First-principles data

a-Ti0.6P0.4O2.2 on a 4H-SiC substrate; r2SCAN with hybrid band edges (remark: a learned potential made the glass; this method failed a lab check: barrier for electrons); electron tunneling barrier 0.804 eV
KTa0.75Sb0.25O3/LaAl0.5Sc0.5O3 heterojunction, pseudomorphic on KTa0.75Sb0.25O3(001); a dielectric-dependent hybrid+SOC (remark: this method failed a lab check: barrier for electrons); conduction band offset Ec(second layer) − Ec(first layer) 2.460 eV